With r²SCAN+rVV10, we obtain for C2H8CaO6P2 (space group C2/c) a bulk elastic modulus of 21 GPa.
With r²SCAN+rVV10, we obtain for Ba4HfP4 (space group P-43n) a bulk elastic modulus of 45 GPa.
Calculations on V2RhAl2 (space group I4/mmm) with r²SCAN yield a bulk elastic modulus of 179 GPa.
Calculations on CaGe2VO7 (space group C2) with r²SCAN+U yield a bulk elastic modulus of 139 GPa.
With r²SCAN, we obtain for Ru7IrO16 (space group Immm) a bulk elastic modulus of 265 GPa.
With r²SCAN, we obtain for Y6GeP2S3 (space group C2/m) a bulk elastic modulus of 87 GPa.
Calculations on Sr2Zn4GaSi3 (space group P-4m2) with r²SCAN yield a bulk elastic modulus of 70 GPa.
With r²SCAN, we obtain for TaW (space group Cm) a bulk elastic modulus of 254 GPa.
Calculations on Ba2SrB2S6 (space group C2/m) with r²SCAN+rVV10 yield a bulk elastic modulus of 43 GPa.
Calculations on Ba6ZrO8 (space group Fm-3m) with r²SCAN yield a bulk elastic modulus of 80 GPa.
With r²SCAN, we obtain for CrCo2B4 (space group Immm) a bulk elastic modulus of 297 GPa.
With r²SCAN+rVV10, we obtain for Mn2TeS6 (space group C2/m) a bulk elastic modulus of 35 GPa.
Calculations on ScRhPdPt (space group Pmmm) with r²SCAN yield a bulk elastic modulus of 193 GPa.
Calculations on V6NiRh (space group Pm-3) with r²SCAN yield a bulk elastic modulus of 224 GPa.
Calculations on TiTe3O8 (space group Ia-3) with r²SCAN yield a bulk elastic modulus of 38 GPa.
Calculations on TaNiS3 (space group P21/m) with r²SCAN+rVV10 yield a bulk elastic modulus of 44 GPa.
Calculations on Cu(O2)F2 (space group C2/m) with r²SCAN+rVV10 yield a bulk elastic modulus of 23 GPa.
Calculations on Rb4Fe2S5 (space group P-1) with r²SCAN+rVV10 yield a bulk elastic modulus of 21 GPa.
Calculations on BiAuOS (space group C2/m) with r²SCAN yield a bulk elastic modulus of 52 GPa.
With r²SCAN+rVV10, we obtain for C4H6CuN6Na2O4 (space group P2/c) a bulk elastic modulus of 24 GPa.
Calculations on La3Au4Si4 (space group Immm) with r²SCAN yield a bulk elastic modulus of 104 GPa.
With r²SCAN, we obtain for Nd3Tl (space group Pm-3m) a bulk elastic modulus of 41 GPa.
Calculations on Sc2ZrAl3 (space group Imma) with r²SCAN yield a bulk elastic modulus of 90 GPa.
Calculations on SrPtGeO6 (space group P-31c) with r²SCAN yield a bulk elastic modulus of 110 GPa.
Calculations on BaCr2O7 (space group C2/c) with r²SCAN yield a bulk elastic modulus of 29 GPa.
Calculations on Ba5Eu8Zn4O21 (space group I4/m) with r²SCAN yield a bulk elastic modulus of 121 GPa.
Calculations on Mg3Ta2O8 (space group Cmce) with r²SCAN yield a bulk elastic modulus of 112 GPa.
Calculations on SrCaSn (space group P21/m) with r²SCAN yield a bulk elastic modulus of 32 GPa.
With r²SCAN+rVV10, we obtain for Ba3CuAg (space group C2/m) a bulk elastic modulus of 14 GPa.
Calculations on TiW2Rh9 (space group P4/mmm) with r²SCAN yield a bulk elastic modulus of 287 GPa.
Calculations on Sr3Fe2SnO9 (space group P-3m1) with r²SCAN+U yield a bulk elastic modulus of 160 GPa.
Calculations on Sc(OH)3 (space group R-3) with r²SCAN yield a bulk elastic modulus of 77 GPa.